{"compound": "WReAlSi₃", "space_group": "P4mm", "method": "r2SCAN", "shear modulus μ [GPa]": 186, "Young's modulus E [GPa]": 439}
{"compound": "Pb₂GaOsO₆", "space_group": "C2/m", "method": "r2SCAN", "largest local moment [Bohr magnetons]": 1.30, "J_s [T]": 0.00, "E(lowest non-FM order) − E(FM) [meV per magnetic atom]": -55}
{"compound": "Mn₃B₂", "space_group": "P4/mbm", "method": "PBE", "V/N [Å³/atom]": 8.8}
{"compound": "Mg₉Bi₈", "space_group": "R3m", "method": "r2SCAN+rVV10", "enthalpy of formation [eV atom⁻¹]": -0.22}
{"compound": "CsAg3HgTe3", "space_group": "Cmme", "method": "HSE06", "calculated minimum direct band gap [eV]": 0.32}
{"compound": "Tl2NiMnBr6", "space_group": "P21/c", "method": "r2SCAN+U+rVV10", "largest local moment [Bohr magnetons]": 4.49, "J_s [T]": 0.13, "E(lowest non-FM order) − E(FM) [meV per magnetic atom]": -80}
{"compound": "K₃NaO₂", "space_group": "Ibam", "system": "element: Na", "method": "PBEsol, harmonic", "PBEsol frequency of the lowest zone-center optical mode (imaginary given as negative) [cm⁻¹]": 46, "highest Γ-point phonon frequency without LO-TO splitting (PBEsol) [cm⁻¹]": 324, "min ω_ph(q) over cell-doubling q (PBEsol, < 0 if imaginary) [cm⁻¹]": 36, "largest imaginary phonon frequency from PBEsol (shown as negative, 0 if none) [cm⁻¹]": 0, "maximum phonon frequency (PBEsol) [cm⁻¹]": 369, "mean vibrational frequency calculated with the PBEsol functional [cm⁻¹]": 173}
{"compound": "La2Th3O9", "space_group": "P-3m1", "method": "PBE", "enthalpy of formation [eV atom⁻¹]": -3.70}
{"compound": "Co₃Ga", "space_group": "Fm-3m", "method": "r2SCAN", "crystallographic density D_x [g/cc]": 8.96, "decomposition energy ΔE_d (compound minus competing phases) [meV atom⁻¹]": 11, "cohesive energy (E_coh) [eV atom⁻¹]": 4.34, "DOS at the Fermi level [per eV per atom]": 0.76}
{"compound": "PbNiO₃", "space_group": "Pnma", "method": "r2SCAN+U", "enthalpy of formation [eV atom⁻¹]": -1.13}
{"compound": "ScMg₂Ni₇B₂", "space_group": "R-3m", "method": "r2SCAN", "enthalpy of formation [eV atom⁻¹]": -0.41}
{"compound": "NbCo₂Au", "space_group": "Fm-3m", "method": "r2SCAN+rVV10", "net spin moment [μ_B/atom]": 0.00}